Task: estimate the r2SCAN meta-GGA result for calcite LuBO3 [#167] (gap: HSE06, wavelength: 470, thickness: 500).
Answer: calculated Kane parameter Ep for the transition across the lowest direct bandgap 0.34 eV

Q: What does r2SCAN meta-GGA give for ordered Hf0.25Ti0.75O2 [#13]?
A: The calculated Kane parameter Ep for the transition across the lowest direct bandgap is 0.00 eV.

Q: What does r2SCAN meta-GGA give for WSc2O6 [#136]?
A: The calculated Kane parameter Ep for the transition across the lowest direct bandgap is 0.00 eV.

Task: estimate the r2SCAN meta-GGA result for TaZn2N3 [#36] (gap: HSE06, wavelength: 589, thickness: 500).
Answer: calculated Kane parameter Ep for the transition across the lowest direct bandgap 0.38 eV